hydroxylated anatase TiO2(001), with 4.7 terminal OH per nm², reaction O-H* + O-Ti(OMe)3* → (O)2Ti(OMe)2* + MeOH (later ligand exchange; following O-H* + Ti(OMe)4 → O-Ti(OMe)3* + MeOH; the grafted Ti is bonded to one O and one OH of the surface), 1.28 nm² cell
functional: r2SCAN+rVV10
remark: may be largely strain; other bonds change too
zero-point correction to ΔE_rxn, to the separated products: -0.01 eV

clean GaAs(111)B-(2×2) surface, reaction SiH4(g) → SiH3* + H* (dissociative adsorption) at two atoms of one trimer (bare As and bare As), cell cross-section 1.66 nm² parallel to the surface
functional: r2SCAN+rVV10
remark: other bonds change too
ΔE_ZPE of the product state, referenced to the separated reactants: 0.02 eV

hydroxylated wurtzite ZnO(0001) (5.6 bridging OH nm⁻²), reaction O-H* + Zn(acac)2 → O-Zn(acac)* + Hacac (first ligand exchange), cell cross-section 1.08 nm² parallel to the surface
functional: r2SCAN+rVV10
remark: the polar slab has an unscreened field
zero-point correction to ΔE_rxn, from the separated reactants to the separated products: 0.02 eV

slab of Ge(111) whose top-layer atoms are each capped with one Cl, etch step F(g) → F (on the site's own Ge), with none of the surface's bonds parted (the first reaction of F• near the Ge-Ge back bond of (*Ge)3GeCl), computational cell spanning 1.25 nm² in the surface plane
functional: r2SCAN+rVV10
remark: a state is metallic, and so sensitive to the k-mesh
vibrational zero-point correction to the product energy with respect to the infinitely separated reactants: 0.04 eV

amorphous-phase LaAlO3, reaction Al-O + HF → Al-F + H-O of one molecule with one Al-O bond, one site chosen for a low-lying TS, bond length 1.76 Å, attacked Al neighbors: 4 O, leaving O neighbors: 1 Al + 3 La, angles to the bond: 84°, 123°, 131°
functional: r2SCAN+rVV10
remark: a learned potential made the glass; other bonds change too; the molecule falls apart with no barrier; the attacked bond doesn't fully break
ΔZPE of reaction (vs. free molecule + bare glass): 0.10 eV

amorphous-phase GeSe, reaction Ge-Se + HCl → Ge-Cl + H-Se of one molecule with one Ge-Se bond, at a typical bond of length 2.4 Å, where the Ge under attack has 2 Se and 2 Ge neighbors and the departing Se has 2 Ge, at 96° to the bond
functional: r2SCAN+rVV10
remark: a learned potential made the glass; the attacked bond doesn't fully break
ΔZPE of reaction (vs. free molecule + bare glass): 0.05 eV

hydroxylated MgO(111), with 13.1 bridging OH per nm², reaction O-H* + O-Mg(OH)* → (O)2Mg* + H2O (condensation; following O-H* + MgCp2 → O-Mg(C5H5)* + CpH and then O-Mg(C5H5)* + H2O → O-Mg(OH)* + CpH; the grafted Mg is bonded to one O and two OH of the surface), 0.91 nm² cell
functional: r2SCAN+rVV10
remark: other bonds change too
zero-point vibrational energy correction to the reaction energy with the products separated: -0.04 eV

OH-functionalized amorphous Ta2O5 (4.7 groups/nm²), reaction O-H* + Hf(NEtMe)4 → O-Hf(NEtMe)3* + HNEtMe (first ligand exchange), calculated in a cell of 1.27 square nanometers
functional: r2SCAN+rVV10
remark: one patch of a glass that a learned potential made
zero-point vibrational energy (ZPVE) correction to the energy of reaction, from separated reactants to separated products: 0.03 eV

2×1-reconstructed diamond(001) surface, otherwise fully H-terminated, reaction SiH2(g) → SiH2* (addition to dangling bonds; the Si atom bridges the two sites) at the two atoms of one dimer (bare C and bare C), cell cross-section 1.01 nm² parallel to the surface
functional: r2SCAN+rVV10
remark: a structure isn't fully relaxed
ΔE_ZPE of the product state, referenced to the separated reactants: 0.18 eV